According to r2SCAN, the (110) facet of ordered W0.5Mo0.5Al [#99] (d_slab = 11.4 Å) has a mean distance to the nearest neighbour of 2.633 Å, a distance between the film's outermost nuclei of 9.332 Å and a shortest distance between two atoms of 2.528 Å.

At the r2SCAN level, a (001) film of SrMgZn (about 8 Å thick (on the ordered crystal's own axes), with Eu for the outermost Sr) shows a density of states within about 0.2 eV of the Fermi level of 0.926 states/eV per atom, a spin polarisation near the Fermi level of 6.76 % and a largest spin moment on one atom of 7.008 μB.

At the SevenNet-l3i5 (machine-learned potential) level, N_O (next to 3 Bi) in MgBi4O8 [#2] (1 of 16 replaced) shows a substitution energy of 4.15 eV.

At the PBEsol+DMFT level, O_N (next to 4 Cr, 1 Mo and 1 Ta) in TaMo2CrN2 [#99] (1 of 8 replaced) shows a largest lasting moment of a d shell in the paramagnet of 2.515 μB and a largest instantaneous moment of a d shell of 2.978 μB.

According to r2SCAN, Ta substituting for Nb in NbRhNi4 [F-43m] (1 in 4) has a density of states within about 0.4 eV of the Fermi level of 1.075 states/eV per atom.

At the r2SCAN level, the (100) facet of SrNiAs2 [#63] (d_slab = 8.7 Å) shows a mean distance to the nearest neighbour of 2.536 Å, a distance between the film's outermost nuclei of 6.667 Å and a shortest distance between two atoms of 2.297 Å.

At the r2SCAN level, Ta_Sr (site 1 of 2) in Sr3Fe2CoO9 [#164] (1 of 9 replaced) (remark: doubtful) shows a substitution energy of 1.47 eV.

At the rSCAN level, a neutral Ba interstitial in BaOsTeO6 [P312] (27-atom cell, from the pure elements) (remark: doubtful: it includes the strain energy of another functional's geometry) shows a formation energy of -1.80 eV.

At the PBEsol level, ZrFe4Ge2 [#136] shows a longitudinal speed of sound in a polycrystal of 6.173 km/s, a transverse speed of sound in a polycrystal of 3.301 km/s and an elastic Debye temperature of 467.7 K.

At the HSE06 level, neutral Ge_i in CaRh2Ge2 [#139] (pure-element reservoirs, 25-atom supercell) (remark: doubtful: it includes the strain energy of another functional's geometry) shows a formation energy of 3.89 eV.

According to r2SCAN, NpIr2Si2 [Cmme] (remark: not the ground state) has a density of states within about 0.4 eV of the Fermi level of 0.765 states/eV per atom, a spin polarisation near the Fermi level of 46.51 % and a largest spin moment on one atom of 3.535 μB.

At the r2SCAN level, Ge substituting for As (site 2 of 2) in In7As4Sb3 [R3] (1 in 8) shows a lattice constant a of 11.76 Å, a lattice constant c of 10.95 Å, a mean distance from the doped site to its 4 nearest neighbours of 2.619 Å and a change in volume per atom of -0.051 %.

According to PBEsol, Co_Pt in PtZn3 [#221] (1 of 8 replaced) has a substitution energy of 1.31 eV.

According to HSE06, neutral Cu_i in Pt2S2SeTe [#8] (pure-element reservoirs, 36-atom supercell) (remark: doubtful: it includes the strain energy of another functional's geometry) has a formation energy of 1.37 eV.

According to mBEEF, Ga_Zn in MgZn2CrN4 [#31] (1 of 8 replaced) has a calculated widest gap near the Fermi level of 0.930 eV and a calculated gap between filled and empty levels of 0.000 eV.

According to HSE06, Sc_Lu in LuPt2Si2 [#129] (1 of 8 replaced) has a density of states within about 0.4 eV of the Fermi level of 0.363 states/eV per atom.

At the PBEsol level, Si2CGe [#42] shows a density of states within about 0.2 eV of the Fermi level of 0.074 states/eV per atom.

At the PBEsol+DMFT level, the (100) surface of WMo2Ge6 [Fmmm] (7.0 Å film) shows a largest lasting moment of a d shell in the paramagnet of 0.226 μB, a largest instantaneous moment of a d shell of 1.802 μB and a mass enhancement of the quasiparticles of 1.098.

According to PBEsol, the (001) surface of Mg8Rh2Au [C2/m] (12.4 Å film) has a work function of 3.08 eV.

At the HISS level, the (10-11) facet of HfV6Ge6 [#191] (d_slab = 3.9 Å) shows a calculated band gap of 0.00 eV.

According to r2SCAN, YIrZn [Cmcm] has a density of states within about 0.2 eV of the Fermi level of 0.462 states/eV per atom.

At the PBEsol level, SrAg2GaGe [I4mm] shows a density of states within about 0.2 eV of the Fermi level of 0.405 states/eV per atom, a shear modulus (Hill average) of 30.88 GPa, a Young's modulus (Hill average) of 80.75 GPa, an elastic constant C11 of 120.6 GPa, an elastic constant C12 of 23.49 GPa and an elastic constant C13 of 58.49 GPa.

According to rVV10, WSeTe [Pmmn] has a calculated band gap of 0.79 eV.

According to r2SCAN, a neutral vanadium-on-aluminum antisite in Heusler V3Al (vanadium-rich, 32 atoms/cell) has a formation energy of -0.46 eV.